{"formula": "bare W(110)", "case": "reaction MoOCl4 → MoOCl3* + Cl* at a full inhibitor layer of (dimethylamino)trimethylsilane (bound by SiMe3(NMe2) → SiC5H14N* + ½ H2; 2.0 per nm²), 1.48 nm² cell, gas at 10 Pa", "xc": "transition-state theory on rev-vdW-DF2//r²SCAN+rVV10", "remark": "not checked against measurements; other bonds change too; the inhibitors move aside, over an unknown barrier; the product can fall back, so it assumes a further step that takes 1 s; with estimated vibrations", "log10 of the site-normalized net reaction rate in s⁻¹ at 250 °C, with competing channels neglected": 1.2, "log10 of the site-normalized net reaction rate in s⁻¹ at 400 °C, with competing channels neglected": 0.9, "log10 of the site-normalized net reaction rate in s⁻¹ at 550 °C, with competing channels neglected": 0.8}
{"formula": "amorphous Si3N4 with 4.3 NH2 and 4.3 NH per nm²", "case": "reaction [C5H7O2]* + RuO4 → [C5H7O2]O2RuO2* at a full inhibitor layer of acetylacetone (enol) (bound by Hacac + NH2* → C5H7O2* + NH3; 3.4 per nm²), 1.16 nm² cell, gas at 10 Pa", "xc": "transition-state theory on HSE06-D3(BJ)//r²SCAN+rVV10", "remark": "not checked against measurements; its edge-sharing tetrahedra may be unusually reactive; one patch of a glass that a learned potential made; the product can fall back, so it assumes a further step that takes 1 s; the slab has a lower form; with estimated vibrations", "log10 of the site-normalized net reaction rate in s⁻¹ at 150 °C, with competing channels neglected": 2.6, "log10 of the site-normalized net reaction rate in s⁻¹ at 250 °C, with competing channels neglected": 2.2, "log10 of the site-normalized net reaction rate in s⁻¹ at 350 °C, with competing channels neglected": 1.9}
{"formula": "amorphous SiO₂ surface bearing 4.1 OH groups per nm²", "case": "reaction SiMe2(nBu)(NMe2) → SiC8H21N(H)* (in which the surface's O-H bond parts, with what it took from the surface in brackets; SiMe2(nBu)(NMe2) = butyl(dimethylamino)dimethylsilane), surface cell area 1.45 nm², p = 10 Pa", "xc": "transition-state theory on r²SCAN+rVV10", "remark": "this method missed its lab check on sticking probabilities; one patch of a glass that a learned potential made; the product can fall back, so it assumes a further step that takes 1 s; the saddle may be that of another motion; the slab has a lower form", "log10 of the site-normalized net reaction rate in s⁻¹ at 150 °C, with competing channels neglected": 0.2, "log10 of the site-normalized net reaction rate in s⁻¹ at 250 °C, with competing channels neglected": -2.9, "log10 of the site-normalized net reaction rate in s⁻¹ at 350 °C, with competing channels neglected": -5.1, "log10 of the site-normalized net reaction rate in s⁻¹ at 450 °C, with competing channels neglected": -6.6}
{"formula": "clean (111) facet of Cu", "case": "reaction Hf(NMe2)4 → C8H23HfN4* + H* (by C-H scission; Hf(NMe2)4 = tetrakis(dimethylamido)hafnium) at a full inhibitor layer of acetic acid (bound by AcOH → C2H3O2* + ½ H2; 6.7 per nm²), less one molecule per cell,, surface cell area 1.48 nm², p = 10 Pa", "xc": "transition-state theory on r²SCAN+rVV10", "remark": "not checked against measurements; a product has no bond to the surface, and might desorb; assumes that the H is carried off; with estimated vibrations", "log10 of the site-normalized net reaction rate in s⁻¹ at 150 °C, with competing channels neglected": -9.0, "log10 of the site-normalized net reaction rate in s⁻¹ at 250 °C, with competing channels neglected": -8.3, "log10 of the site-normalized net reaction rate in s⁻¹ at 350 °C, with competing channels neglected": -7.8}